DFT results

Compound, Space group, Theory, Remark, net magnetization [μ_B/atom]
HgCdAsCl, Pmma, r²SCAN+rVV10, -, 0.00
YSc2Sb, "Cmcm, orthorhombic", DFT-PBEsol, -, 0.00
Sr4MnTi3O12, "Im-3m, cubic", DFT-r2SCAN, -, 0.00
ordered GdTa0.125Nb0.875O4, "C2, monoclinic", DFT-r2SCAN, the magnetic order is undecided, 0.00
Er4Pd3Cu, Pmm2, DFT-r2SCAN, 4f moments left out, 0.00
TmNi3Zn9, "C2/m, monoclinic", DFT-r2SCAN, 4f moments left out, 0.00
Ca2SnSe4, "Pnma, orthorhombic", DFT-r2SCAN, -, 0.00
MgNi6Si4, R-3m, DFT-r2SCAN, -, 0.00
CdZn4S5, P3m1, DFT-r2SCAN, -, 0.00
Nb2Se, P4/nmm, optB86b-vdW, -, 0.00
AcH2I, "P-3m1, trigonal", r²SCAN+rVV10, -, 0.00
Li2GeTe3, Cmc21, r²SCAN+rVV10, -, 0.00